Computed values

Formula & Space group & Case & Method & Remark & Result \\
\hline
WNi & P4/mmm, no. 123 & +1.6% (001) biaxial strain, out-of-plane dimension fixed & CHGNet 0.3.0 (machine-learned potential) & - & lowest optical phonon frequency at Γ (imaginary shown as negative) 127.1 cm^-1 \\
Mg2Cu & Fddd & +1% uniaxial strain along [010] & LDA & - & density of states within about 0.4 eV of the Fermi energy 0.313 states/eV per atom \\
barium monoferrite (BaFe$_2$S$_4$) & - & - & PBE & - & net magnetic moment μ 0.00 Bohr magnetons per atom \\
InAl$_5$P$_6$ & P31m, no. 157 & - & PBEsol+D3 & - & calculated minimum direct energy gap 2.131 eV \\
TiTaNbC3 & P-3m1 & P-3m1 order with 33% unlike pairs & rev-vdW-DF2 & - & E$_f$ -0.76 eV atom⁻¹ \\
hcp Mo & - & - & MACE-MPA-0 (machine-learned potential) & - & lowest optical phonon frequency at Γ (imaginary shown as negative) -64.85 cm^-1 \\
InGa2PAs2 & P3m1 & - & PBE+D3(BJ) & - & average volume per atom 23.8 A^3/atom \\
HfSTe & - & two-dimensional (2D) nanosheet, biaxial in-plane strain ε = +1.5% & PBEsol & doubtful & ionization energy 5.45 eV \\
ScBi2FeO6 & R3 & +1% biaxial strain in the (0001) plane & PBEsol & not the ground state & unit cell dimension a 5.697 angstrom; c 13.96 angstrom; density ρ 7.806 g/cc; mean nearest-neighbour (NN) spacing 2.061 angstrom; shortest center-to-vertex distance in the Fe coordination polyhedron 1.959 angstrom; longest Fe bond length in the first coordination shell 2.157 angstrom \\
CuC$_5$N$_3$H$_4$S & P2$_1$, no. 4 & (001) in-plane biaxial strain of -1% & PBE+D3(BJ) & doubtful & harmonic mean of the directional hole effective masses 1.389 m_e \\
NaMg$_4$LaAs$_4$ & P2/m, no. 10 & - & r2SCAN & - & average electron effective mass 0.42 m_e \\
Hf$_5$TiN$_6$ & P4/mmm, no. 123 & +2% [100] uniaxial strain & PBEsol & - & c 13.36 angstrom; density ρ 12.72 g/cc; mean nearest-neighbour (NN) spacing 2.198 angstrom; shortest center-to-vertex distance in the Hf coordination polyhedron 2.135 angstrom; longest Hf bond length in the first coordination shell 2.282 angstrom; average lateral strain -0.562 % \\